DFT results

Calculations on hexagonal Cl$_{2}$P$_{2}$TaY in P$\bar{6}$m2 with r²SCAN+D3(BJ) yield a density of 5.402 g/cm³, a mean distance to the nearest neighbour of 2.674 Å, a lattice constant a of 3.225 Å, a lattice constant c of 13.74 Å and a mean distance from the Y site to its 6 nearest neighbours of 2.804 Å.

In the lab, TiAs (P63/mmc) shows a = 3.64, c = 6.15 Å (β, NiAs type). With DFT-PBE, we obtain for NiAs-type titanium monoarsenide a density of 5.738 g/cm³, a mean distance to the nearest neighbour of 2.610 Å, a lattice constant a of 3.661 Å, a lattice constant c of 6.123 Å and a mean distance from the Ti site to its 8 nearest neighbours of 2.723 Å.